Calculated properties

According to DFT-PBEsol, ordered Sr0.5Ca0.5RuO3 (#123) (under 8 GPa) has a spin polarisation near the Fermi level of 9.66 %.